[r²SCAN] reduced-density amorphous InGaZnO4 (ρ = 4.75 g cm⁻³), Zn atom (bonded to 4 O; 2.31 Å from the defect) at an O vacancy holding one H (charge -1; as H on metal; the missing O was bonded to 1 In and 2 Ga; nearest metals Ga at 1.6 Å, Ga at 1.8 Å, In at 2.3 Å, Zn at 3.2 Å and Zn at 3.2 Å) (remark: such values missed their lab check; a learned potential made the glass; metals trap two of the electrons, and in HSE06 such forms are almost never as stable as charge +1): QCC C_Q for Zn-67 = 42.3 MHz, asymmetry parameter η of the electric field gradient tensor = 0.61
[r²SCAN] amorphous oxide of In and Zn in the atomic ratio 1:3, Zn atom (bonded to 4 O; 3.64 Å from the defect) at an O vacancy holding one H (charge -1; as H on metal; the missing O was bonded to 4 Zn; nearest metals Zn at 1.3 Å, Zn at 1.7 Å, Zn at 1.7 Å, Zn at 2.8 Å and In at 3.3 Å) (remark: such values missed their lab check; a learned potential made the glass; it may ionize in a larger cell; metals trap two of the electrons, and in HSE06 such forms are almost never as stable as charge +1; includes a lasting rearrangement of the glass): QCC C_Q for Zn-67 = 28.0 MHz, asymmetry parameter η of the electric field gradient tensor = 0.73
[r²SCAN] amorphous oxide of In and Zn in the atomic ratio 1:1, Zn atom (bonded to 4 O; 3.11 Å from the defect) at interstitial H (charge -1; as H on metal; nearest metals Zn at 1.7 Å, Zn at 1.8 Å, In at 2.8 Å, Zn at 2.9 Å and Zn at 3.1 Å) (remark: such values missed their lab check; a learned potential made the glass; usually not the lowest form at this charge): QCC C_Q for Zn-67 = 24.2 MHz, asymmetry parameter η of the electric field gradient tensor = 0.81
[HSE06 on r2SCAN geometries] amorphous oxide of In and Zn in the atomic ratio 1:5, Zn atom (bonded to 4 O and 1 H; to 4 O without the defect; 1.86 Å from the defect) at an O vacancy holding one H (charge -1; as H on metal; the missing O was bonded to 4 Zn; nearest metals Zn at 1.8 Å, Zn at 1.9 Å, Zn at 2.1 Å, Zn at 2.7 Å and Zn at 3.1 Å) (remark: such values missed their lab check; a learned potential made the glass; it may ionize in a larger cell; metals trap two of the electrons, and in HSE06 such forms are almost never as stable as charge +1): QCC C_Q for Zn-67 = 7.0 MHz
[HSE06 on r2SCAN geometries] amorphous In-Ga-Zn oxide (In:Ga:Zn = 2:1:1), Zn atom (bonded to 4 O at 1.94 to 2.02 Å), defect-free, quenched sample 6 (remark: such values missed their lab check; a learned potential made the glass): QCC C_Q for Zn-67 = -16.1 MHz
[LAK on r2SCAN geometries] In-Ga-Zn oxide (amorphous, 1:1:2 metal atomic ratio), Zn atom (bonded to 5 O; 3.58 Å from the defect) at an O vacancy (charge 0; the missing O was bonded to 2 In and 2 Zn; nearest metals Zn at 1.7 Å, In at 1.7 Å, In at 2.3 Å, Zn at 3.0 Å and Ga at 3.5 Å) (remark: such values missed their lab check; a learned potential made the glass; the structure isn't a minimum in HSE06): QCC C_Q for Zn-67 = -28.6 MHz
[LAK on r2SCAN geometries] amorphous oxide of In and Zn in the atomic ratio 2:1, Zn atom (bonded to 4 O; 3.12 Å from the defect) at an O vacancy holding two H (charge 0; as two H on metals; the missing O was bonded to 2 In and 2 Zn; nearest metals In at 2.1 Å, Zn at 2.2 Å, Zn at 2.3 Å, In at 2.3 Å and Zn at 3.3 Å) (remark: such values missed their lab check; a learned potential made the glass): QCC C_Q for Zn-67 = -22.3 MHz
[HSE06 on r2SCAN geometries] In-Ga-Zn oxide (amorphous, 3:1:2 metal atomic ratio), Zn atom (neighbours O at 1.92, 1.98, 2.01 and 2.03 Å; nearest metal Ga at 3.00 Å; 2.03 Å from the defect) at an O vacancy (charge +2; the missing O was bonded to 2 In and 1 Zn; nearest metals Zn at 2.0 Å, In at 2.3 Å, In at 2.6 Å, Ga at 3.2 Å and Zn at 3.3 Å) (remark: such values missed their lab check; a learned potential made the glass; the sign means little, as η is near 1): QCC C_Q for Zn-67 = -19.4 MHz, asymmetry parameter η of the electric field gradient tensor = 0.92
[HSE06 on r2SCAN geometries] amorphous In-Zn oxide (In:Zn = 1:2), Zn atom (bonded to 5 O; 3.01 Å from the defect) at an O vacancy (charge +2; the missing O was bonded to 4 In; nearest metals In at 2.1 Å, In at 2.2 Å, In at 2.4 Å, In at 2.8 Å and Zn at 3.0 Å) (remark: such values missed their lab check; a learned potential made the glass; includes a lasting rearrangement of the glass; the sign means little, as η is near 1): QCC C_Q for Zn-67 = -23.9 MHz
[HSE06 on r2SCAN geometries] In-Ga-Zn oxide (amorphous, 1:1:4 metal atomic ratio), Zn atom (bonded to 5 O; 4.00 Å from the defect) at an O vacancy holding one H (charge -1; as H on metal; the missing O was bonded to 4 Zn; nearest metals Zn at 1.9 Å, Zn at 2.1 Å, Zn at 2.1 Å, Zn at 2.8 Å and Zn at 3.0 Å) (remark: such values missed their lab check; a learned potential made the glass; it may ionize in a larger cell; metals trap two of the electrons, and in HSE06 such forms are almost never as stable as charge +1): QCC C_Q for Zn-67 = -20.0 MHz
[r²SCAN] amorphous oxide of Ga and Zn in the atomic ratio 2:1, Zn atom (bonded to 4 O; to 3 O without the defect; 3.26 Å from the defect) at an O vacancy (charge 0; the missing O was bonded to 1 Ga and 2 Zn; nearest metals Zn at 1.3 Å, Ga at 1.8 Å, Zn at 2.8 Å, Ga at 3.0 Å and Zn at 3.1 Å) (remark: such values missed their lab check; a learned potential made the glass; includes a lasting rearrangement of the glass): QCC C_Q for Zn-67 = 18.8 MHz, asymmetry parameter η of the electric field gradient tensor = 0.51
[HSE06 on r2SCAN geometries] amorphous oxide of Ga and Zn in the atomic ratio 1:5, Zn atom (bonded to 4 O; to 5 O without the defect; 3.09 Å from the defect) at interstitial H (charge +1; as a hydroxyl; nearest metals Zn at 2.4 Å, Zn at 2.4 Å, Zn at 2.6 Å, Zn at 2.8 Å and Zn at 2.8 Å) (remark: such values missed their lab check; a learned potential made the glass; includes a lasting rearrangement of the glass; the sign means little, as η is near 1): QCC C_Q for Zn-67 = -21.6 MHz
[LAK on r2SCAN geometries] In-Ga-Zn oxide (amorphous, 1:3:6 metal atomic ratio), Zn atom (bonded to 4 O at 1.87 to 2.02 Å), defect-free, quenched sample 4 (remark: such values missed their lab check; a learned potential made the glass; the sign means little, as η is near 1): QCC C_Q for Zn-67 = -15.6 MHz
[HSE06 on r2SCAN geometries] In-Ga-Zn oxide (amorphous, 1:3:2 metal atomic ratio), Zn atom (bonded to 4 O; 3.38 Å from the defect) at interstitial H (charge -1; as a hydroxyl; nearest metals Ga at 2.4 Å, In at 2.7 Å, In at 2.8 Å, Ga at 3.1 Å and Zn at 3.4 Å) (remark: such values missed their lab check; a learned potential made the glass; metals trap two of the electrons, and in HSE06 such forms are almost never as stable as charge +1): QCC C_Q for Zn-67 = 40.7 MHz
[HSE06 on r2SCAN geometries] amorphous In-Ga-Zn oxide (In:Ga:Zn = 4:2:3), Zn atom (bonded to 4 O at 1.91 to 2.09 Å), defect-free, quenched sample 6 (remark: such values missed their lab check; a learned potential made the glass): QCC C_Q for Zn-67 = -23.7 MHz
[r²SCAN] In-Ga-Zn oxide (amorphous, 2:1:2 metal atomic ratio), Zn atom (bonded to 4 O at 1.87 to 2.13 Å), defect-free, quenched sample 2 (remark: such values missed their lab check; a learned potential made the glass): QCC C_Q for Zn-67 = -30.2 MHz, asymmetry parameter η of the electric field gradient tensor = 0.87